compound & space group & system & method & electron affinity [eV] \\
\hline
SiGe & I-4m2 & (100) surface, 5.9 Å film, hydrogen-capped & r²SCAN & 3.21 \\
GaInN2 & - & thin film exposing the (010) face, thickness: approx. 12 Å, indexing: ordered cell, substitution: Y for outermost In & HSE06@PBE & 2.13 \\
KBiS2 & R-3m & (11-20) surface, 4.2 Å film & PBEsol+D3(BJ) & 2.04 \\
NbNO & #109 & (100) slab, d_slab = 5.9 Å & PBE & 4.94 \\